Calculated properties

Q: What does PBEsol give for a Cs(Ba) center in tetragonal Ba2SrAu (space group P4/mmm) (1 in 16)?
A: The DOS within ~0.4 eV of EF is 1.028 states/eV per atom.

Q: What does SG4 give for the monoclinic Au4Ag5In (100) surface (space group C2/m) (21.7 Å film) (remark: doubtful: it includes the strain energy of another functional's geometry)?
A: The surface energy γ is 1.19 J/m².

Q: What does HSE06 give for a (10-10)-oriented slab of Mg6MnGa2 (about 14 Å thick (on the ordered crystal's own axes)) (remark: not the ground state)?
A: The calculated band gap Eg is 0.00 eV.

Q: What does r2SCAN give for the trigonal InAl2 (11-20) surface (space group P-3m1) (4.5 Å film) (remark: doubtful)?
A: The DOS within ~0.2 eV of EF is 0.502 states/eV per atom.

Q: What does r²SCAN+SOC give for orthorhombic Pb4SnTe5 (space group Immm) (remark: doubtful: the gap is so narrow that the bands may be crossed or inverted)?
A: The calculated direct band gap is 0.020 eV.
As measured, Pb0.8Sn0.2Te (alloy, Fm-3m) has a band gap of 0.21 eV (300 K, p-type, near-surface region, from extrapolation of capacitance curve, electrolyte capacitance-voltage).

Q: What does PBEsol give for the rhombohedral SrPtAl2 (11-20) surface (space group R-3m) (10.8 Å film) (remark: doubtful)?
A: The DOS within ~0.2 eV of EF is 0.736 states/eV per atom.

Task: estimate the PET-OMAD-S (machine-learned potential) result for tetragonal SrPd4Si2 (space group P4_2/mnm).
Answer: atomic volume 16.6 Å3/atom

Q: What does HSE12 give for a (110)-oriented slab of TaMn (about 13 Å thick)?
A: The DOS within ~0.2 eV of EF is 0.304 states/eV per atom.

Q: What does HSE12+SOC give for a 2D slab of monoclinic BaSbSe2F (space group P2_1/c) (1 layer)?
A: The calculated direct band gap is 2.279 eV.

Q: What does N12 give for SiGe3C4 (space group Amm2)?
A: The hole effective mass (harmonic mean over directions) is 1.367 m_e, the G_VRH is 135.8 GPa, the modulus of elasticity (Hill average) is 328.2 GPa, the mixing energy relative to SiC and GeC in the P42/mnm structure is 11.55 meV/atom, the Poisson's ratio (Hill) is 0.208 and the hardness (Vickers, empirical estimate) is 20.51 GPa.

Task: estimate the HSE06 result for an Ir(Ti) center in NiAs-type TiSe (1 in 18) (remark: doubtful: the cells may differ in a second way, such as a distortion that only some of them made, so their differences needn't come from the stated change).
Answer: ΔE_sub 3.22 eV

Q: What does HSE06 give for monoclinic Ba2SrCaTe4 (space group P2/m)?
A: The atomic volume is 39.2 Å3/atom.

Q: What does r2SCAN give for trigonal PdTe2 (space group P-3m1) (remark: doubtful: the k-mesh, or the interpolation on it, may be too coarse)?
A: The lattice parameter a is 4.077 Å and the lattice parameter c is 5.204 Å.
In the lab, it shows a = 4.037, c = 5.126 Å (Cd(OH)2 type, 293 K, X-ray powder diffraction).

Q: What does HSE06 give for the rhombohedral Ca4Ag2InGa (11-20) surface (space group R-3m) (13.0 Å film)?
A: The calculated band gap Eg is 0.00 eV.

Q: What does PBEsol give for Sc4P3Se (space group Pm-3m)?
A: The DOS within ~0.4 eV of EF is 0.232 states/eV per atom, the G_VRH is 67.98 GPa, the modulus of elasticity (Hill average) is 167.3 GPa, the C11 is 238.4 GPa, the C12 is 35.83 GPa and the C44 is 51.80 GPa.

Q: What does PBEsol give for triclinic LiPb2Cl5 (space group P1)?
A: The atomic volume is 28.7 Å3/atom.

Q: What does PBEsol+DMFT give for monoclinic Ni4ZnAl (space group C2/m)?
A: The largest persistent d-electron local moment in the paramagnet is 0.111 μB, the largest instantaneous d-shell magnetic moment is 0.970 μB and the effective mass enhancement is 1.514.

Task: estimate the PBEsol result for the monoclinic Ga5Al7 (100) surface (space group C2/m) (6.6 Å film).
Answer: surface energy γ 0.77 J/m²

Task: estimate the optB86b-vdW result for a neutral Ga(i) center in orthorhombic InGa3P3Sb (space group Pmm2) (32-atom cell, from the pure elements) (remark: doubtful: it includes the strain energy of another functional's geometry).
Answer: formation enthalpy 2.52 eV

Task: estimate the rVV10 result for Am2AsP (space group P4/mmm).
Answer: net spin moment 3.00 μB/atom

Q: What does DSH give for monoclinic WMoS3Se (space group Cm)?
A: The calculated largest energy gap near the Fermi level is 1.398 eV and the calculated occupied-unoccupied gap is 1.398 eV.

Task: estimate the HSE12s result for the tetragonal Ti2Si (100) surface (space group I4/mcm) (6.1 Å film).
Answer: E_vac − EF 2.86 eV

Q: What does HSE06 give for monoclinic ordered FrBr0.4I0.6 (space group C2/m)?
A: The atomic volume is 58.7 Å3/atom.

Task: estimate the r²SCAN+D3(BJ) result for the orthorhombic Mg2CdZn2Se5 (100) surface (space group Imm2) (4.1 Å film).
Answer: valence band maximum below the vacuum level 6.28 eV